DFT results

* K2MgF4 (I4/mmm): r2SCAN+rVV10 average volume per atom 14 Å³ per atom
* H<sub>20</sub>Si<sub>17</sub>O<sub>7</sub>F<sub>14</sub> (P1): r2SCAN+rVV10 average volume per atom 14 Å³ per atom